DFT results

With r²SCAN, we obtain for Mg3NbAu4 (space group P4/mmm, tetragonal) (ε_biax = +1% in the (001) plane) a strain energy of 1.117 meV per atom and a mean biaxial stress (tension positive) of 0.909 GPa. Calculations on Cr4CoNiB4 (space group Pmmm) (-2% biaxial strain in the (100) plane) with MACE-MPA-0 (machine-learned potential) yield a strain energy of 11.23 meV per atom and a mean biaxial stress (tension positive) of -10.63 GPa. Calculations on Ca2Au5Al2 (space group P4/mmm, tetragonal) (ε_biax = +1% in the (100) plane) with SevenNet-l3i5 (machine-learned potential) yield a strain energy of 0.617 meV per atom and a mean biaxial stress (tension positive) of 0.460 GPa. Calculations on gray As (space group R-3m, rhombohedral) (uniaxial ε_[1-100] = +2%, ε_⊥ = 0) with r2SCAN+D3(BJ) yield a strain energy of 3.819 meV per atom and a uniaxial stress (tension positive) of 2.888 GPa. With PBEsol, we obtain for chalcopyrite CuGaS2 (space group I-42d, tetragonal) (ε_biax = -2.4% in the (110) plane) a strain energy of 11.97 meV per atom and a mean biaxial stress (tension positive) of -4.029 GPa. With PET-OMat-S (machine-learned potential), we obtain for Cu2CdSiTe4 (space group Ama2, orthorhombic) (+4.5% [100]/[010] shear strain) a strain energy of 2.520 meV per atom and a τ of 0.619 GPa. With PET-OMAD-S (machine-learned potential), we obtain for Sc3InAl2N6 (space group Amm2, orthorhombic) (+2.4% strain applied along the [010] axis) a strain energy of 5.066 meV per atom and a uniaxial stress (tension positive) of 6.075 GPa. Calculations on ordered Mg0.5Cd0.5Sn2O3 (space group Pm, monoclinic) (+2% biaxial strain parallel to (001), zero out-of-plane strain) with r2SCAN+D3(BJ) yield a strain energy of 3.481 meV per atom and a mean biaxial stress (tension positive) of 1.786 GPa. With GFN1-xTB (tight binding), we obtain for 1T-PtS2 (+2.25% [11-20]/[0001] shear strain) (remark: doubtful: it relaxed to a cell whose proportions differ from the given one's by over 8%) a strain energy of -164.9 meV per atom and a τ of 3.744 GPa. Calculations on CsPbBr3 (space group Cmcm, orthorhombic) (+1% strain applied along the [100] axis) with r²SCAN yield a strain energy of 0.228 meV per atom and a uniaxial stress (tension positive) of 0.204 GPa. With MACE-MPA-0 (machine-learned potential), we obtain for Zr3TiO8 (space group P-43m) (+1.2% biaxial strain in the (001) plane) a strain energy of 3.836 meV per atom and a mean biaxial stress (tension positive) of 4.469 GPa. Calculations on Ge7Si (space group P-4m2) (-2.4% biaxial strain in the (001) plane) with r²SCAN yield a strain energy of 13.03 meV per atom and a mean biaxial stress (tension positive) of -3.820 GPa. Calculations on BaScRhO6 (space group P-31c, trigonal) (-3% biaxial strain parallel to (0001), zero out-of-plane strain) with r²SCAN (remark: doubtful) yield a strain energy of 23.01 meV per atom. With PBEsol, we obtain for Ge3Sn2SeTe4 (space group Imm2) (+1% biaxial strain in the (001) plane) a strain energy of 1.697 meV per atom and a mean biaxial stress (tension positive) of 1.064 GPa. Calculations on HT-TiPtGe (space group Pnma) (-1.5% biaxial strain in the (001) plane) with r²SCAN yield a strain energy of 6.945 meV per atom and a mean biaxial stress (tension positive) of -4.586 GPa. With EAM (force field), we obtain for TiTaPt2AlCu3 (space group Pmm2) (-3% biaxial strain in the (001) plane, other dimensions held) (remark: doubtful: it relaxed to a cell whose proportions differ from the given one's by over 8%) a strain energy of 29.59 meV per atom and a mean biaxial stress (tension positive) of -11.97 GPa. With PET-OMat-S (machine-learned potential), we obtain for HfNb2P (space group Cmcm, orthorhombic) (ε_biax = +1.5% in the (001) plane) a strain energy of 5.990 meV per atom and a mean biaxial stress (tension positive) of 3.579 GPa. Calculations on Ir7Hg (space group Fm-3m, cubic) (ε_biax = -1.5% in the (111) plane) with PET-MAD-S 1.6 (machine-learned potential) yield a strain energy of 12.24 meV per atom and a mean biaxial stress (tension positive) of -9.151 GPa. Calculations on Hf2PtSe3Te3 (space group Cm) (+1.6% uniaxial strain along [100]) with r2SCAN+D3(BJ) yield a strain energy of 0.487 meV per atom and a uniaxial stress (tension positive) of 0.369 GPa. With PET-OMAD-S (machine-learned potential), we obtain for Y2WMoGe2C (space group Cm, monoclinic) (-3% strain applied along the [001] axis) a strain energy of 5.967 meV per atom and a uniaxial stress (tension positive) of -3.908 GPa. Calculations on kesterite Cu2ZnSnSe4 (space group I-4, tetragonal) (+4.5% [100]/[001] shear strain) with BLYP+D3 yield a strain energy of 5.104 meV per atom and a τ of 1.554 GPa. Calculations on Hf4MgC2As (space group P-6m2, hexagonal) (+0.8% strain applied along the [0001] axis) with SevenNet-l3i5 (machine-learned potential) yield a strain energy of 0.307 meV per atom and a uniaxial stress (tension positive) of 0.715 GPa. With r²SCAN, we obtain for ordered Rb0.5K0.5ClF6 (space group R-3, rhombohedral) (ε_biax = -1% in the (11-20) plane) a strain energy of 1.005 meV per atom and a mean biaxial stress (tension positive) of -0.515 GPa. With PBEsol, we obtain for NaYCo4O8 (space group F-43m, cubic) (ε_biax = -2% in the (001) plane) a strain energy of 2.243 meV per atom and a mean biaxial stress (tension positive) of -1.685 GPa. Calculations on LiBGeO4 (space group I-4, tetragonal) (ε_biax = +1% in the (110) plane) with PBEsol yield a strain energy of 0.904 meV per atom and a mean biaxial stress (tension positive) of 1.835 GPa. With rev-vdW-DF2, we obtain for Te2PtS6 (space group C2/m, monoclinic) (-0.75% strain applied along the [010] axis) a strain energy of 0.420 meV per atom and a uniaxial stress (tension positive) of -0.742 GPa. Calculations on CdAl2O4 (space group Imma, orthorhombic) (+4.5% biaxial strain parallel to (001), zero out-of-plane strain) with MACE-MPA-0 (machine-learned potential) yield a strain energy of 45.55 meV per atom and a mean biaxial stress (tension positive) of 13.23 GPa. With SG4, we obtain for ordered In0.25Al0.5Ga0.25Sb0.75As0.25 (space group Pm, monoclinic) (ε_biax = +1% in the (001) plane) a strain energy of 1.757 meV per atom and a mean biaxial stress (tension positive) of 0.994 GPa. With r²SCAN, we obtain for Ga2SeTe2 (space group Imm2, orthorhombic) (+2.25% strain applied along the [100] axis) a strain energy of 3.029 meV per atom and a uniaxial stress (tension positive) of 1.412 GPa. With MACE-MPA-0 (machine-learned potential), we obtain for A15 V3Pt (space group Pm-3n, cubic) (-2% strain applied along the [111] axis) a strain energy of 3.806 meV per atom and a uniaxial stress (tension positive) of -4.373 GPa. Calculations on double perovskite LiLa2TaO6 (+1.2% [100]/[010] shear strain) with PBEsol yield a strain energy of 0.273 meV per atom and a τ of 0.573 GPa. Calculations on hexagonal ZrO (space group P-62m) (+0.5% biaxial strain in the (0001) plane) with PET-MAD-S 1.6 (machine-learned potential) yield a strain energy of 0.717 meV per atom and a mean biaxial stress (tension positive) of 1.774 GPa.